harmonic transition-state theory on RPBE//rev-vdW-DF2 run on RhF6* scission to RhF5* + F* on Si-terminated RhSi (011) (MnP structure type, axis convention b < a < c) precovered by 7.6 I nm⁻², lateral cell area: 1.58 nm² (remark: the layer rearranges into a higher form than its reference, and a lower one may exist; may be too fast, as any rise to the separated fragments isn't counted) finished: log10(k1/s⁻¹), forward step, T = 200 °C = 11.1, log10(k1/s⁻¹), forward step, T = 300 °C = 11.3, log10(k1/s⁻¹), forward step, T = 400 °C = 11.5
LAK on r²SCAN geometries run on amorphous In-Ga-O with In:Ga = 1:5, O atom (neighbours Ga at 1.88 Å (which has 4 O), Ga at 2.04 Å (4 O), Ga at 2.04 Å (4 O), In at 2.19 Å (6 O); 2.34 Å from the defect) at interstitial H (charge -1; as H on metal; nearest metals Ga at 1.6 Å, Ga at 1.9 Å, Ga at 2.6 Å, Ga at 2.9 Å and Ga at 3.0 Å) (remark: such values missed their lab check; a learned potential made the glass; usually not the lowest form at this charge; the sign means little, as η is near 1) finished: nuclear quadrupole coupling constant C_Q of ¹⁷O = -2.22 MHz, ηQ = 0.92
ωB97X-D3(BJ) run on the transition state of the gas-phase silylation Rh(Me-amd)(CO)2 + SiH4 → Rh(SiH3)(CO)2 + HMe-amd, singlet path; HMe-amd: N,N'-dimethylacetamidine, Me-amd: N,N'-dimethylacetamidinate finished: imaginary frequency magnitude = 777 cm-1, r(Rh–H) for the extra bond linking the two reactants = 1.68 Å, Mayer bond order of the additional Rh–H bond between the two reactants = 0.45, Hirshfeld charge of the first reactant fragment = 0.09 e
LAK on r²SCAN geometries run on amorphous Ga-Zn-O with Ga:Zn = 2:1, O atom (bonded to 3 Ga; 3.01 Å from the defect) at an O vacancy (charge 0; the missing O was bonded to 2 Ga and 1 Zn; nearest metals Ga at 1.5 Å, Ga at 1.5 Å, Zn at 2.3 Å, Ga at 2.9 Å and Ga at 3.3 Å) (remark: such values missed their lab check; a learned potential made the glass) finished: nuclear quadrupole coupling constant C_Q of ¹⁷O = 5.38 MHz
DFT-PBEsol run on α-cristobalite SiO2(101) with 4.9 single silanols per nm², band of the Si-O stretch of OH bonded to Si (mixed with the motion of the slab's own bonds; bend of OH bonded to Si; the higher in wavenumber of 2 such; 7 modes per cell) at the reacting site before the step Zr-O-H* + HfCl4 → Zr-O-HfCl3* + HCl (earlier: ZrCl4 binds at O-H and loses Cl as HCl, then H2O replaces the grafted group's Cl with OH, releasing HCl (three times)), 1.6 nm² cell (remark: not checked against measurements; rough, from few k-points) finished: in-plane IR intensity per cell (x + y) = 540 km/mol
r²SCAN+rVV10//rev-vdW-DF2 run on Ir(hfac)(CO)2* → Ir(hfac)(CO)* + CO* on Ir(111) at 15.5 Zn per nm² precoverage, 1.61 nm² cell, hfac: hexafluoroacetylacetonate (remark: the same calculation in rev-vdW-DF2 missed its lab check on clean surfaces' barriers; it binds differently on the clean surface) finished: ΔEa,app (covered − clean), with gas-phase reference states = 2.90 eV
RPBE//rev-vdW-DF2 run on I adatom on N(CH3)2-precovered, Si-terminated NbSi2(10-12) (3.9 N(CH3)2 per nm²), lateral cell area: 1.53 nm² (remark: the same calculation in rev-vdW-DF2 missed its lab check on clean surfaces) finished: chemisorption or physisorption energy (negative if bound) = -1.50 eV, adsorption energy penalty vs. the clean surface (positive = weaker binding) = 0.75 eV
RPBE on rescaled r²SCAN geometries run on titanium(III) nitride (Fm-3m), freestanding 1.06 nm thick membrane with (100) surface orientation, made, slab of 5 atomic layers, ordered O adlayer (5.6 atoms/nm²) on the top surface (remark: this method missed its lab check on elements' work functions; partly reconstructed from the ideal cut) finished: mean work function φ (upper and lower surfaces) = 4.83 eV